Compound & Symmetry & Case & Method & Result \\
\hline
Cu3Al & No. 59 & substrate-free layer, 0.64 nm thick, parallel to the (010) plane, with a the shorter of a and b, 5 atomic layers, both terminations Al/Cu & RPBE on rescaled r²SCAN geometries & density of states at the Fermi level 0.483 states/(eV atom) \\
Al3Zr & I4/mmm & free-standing 1.94 nm thick (001) film, D023 structure, 13 atomic layers, both faces Al-terminated and cut 2.14 Å above the next Al/Zr layer & PBEsol + non-self-consistent spin-orbit coupling on rescaled r²SCAN geometries & density of states at the Fermi level 0.462 states/(eV atom) \\
Cu & Fm-3m & free-standing 1.07 nm thick (100) film, 6 atomic layers, with 7.8 Cl atoms/nm² adsorbed in an ordered layer on the top face & PBEsol on rescaled r²SCAN geometries & density of states at the Fermi level (per atom of the conductor) 0.239 states/(eV atom) \\
CoSi2 & No. 225 & suspended 1.94 nm diameter [110]-oriented nanowire, wire stoichiometry Co30Si59, 89 atoms in the 1D unit cell & PBEsol on rescaled r²SCAN geometries & density of states at the Fermi level 0.516 states/(eV atom) \\
NiAl & No. 221 & P randomly substituted for Al, defect-to-lattice-site ratio 2.8:100, corresponding to 6% of the aluminum positions & r²SCAN on PBEsol geometries & density of states at the Fermi level 0.37 states/(eV atom) \\
TaN & Fm-3m & free-standing 0.78 nm diameter [110] nanowire, 14 atoms per repeat, as Ta7N7 & PBEsol on rescaled r²SCAN geometries & density of states at the Fermi level 0.230 states/(eV atom) \\
Co & No. 225 & suspended 1.27 nm diameter [110]-oriented nanowire, periodic cell containing 30 atoms & PBEsol & density of states at the Fermi level 0.848 states/(eV atom) \\
Al & Fm-3m & randomly placed Sn atoms on Al sites, 12.0 per 100 lattice sites & PBEsol & density of states at the Fermi level 0.43 states/(eV atom) \\